Computed values

Compound & Space group & Functional & Average energy of a set of vacancies [eV] \\
\hline
calcium rhodium germanide (CaRh$_{4}$Ge$_{6}$) & I$\bar{4}$2m & r²SCAN & 1.43 \\
Y$_{6}$FeBi$_{2}$ intermetallic & P$\bar{6}$2m & r²SCAN & 1.37 \\
ErNiAl$_{4}$ intermetallic & Cmcm & r²SCAN & 1.35 \\
scandium nickel germanide (Sc$_{2}$NiGe) & P2$_{1}$/m & r²SCAN & 1.84 \\